Computed values

crystal	functional	remark	adatom binding energy relative to the free atom (negative = bound) [eV]
a single Mo adatom on bare C54-TiSi2(001)	r²SCAN+rVV10	this method missed its lab check on metal adatoms; the adatom is metastable, as it's lower once it enters or rearranges the surface; the thin slab distorts; the surface is metastable, as it has a lower form	-4.098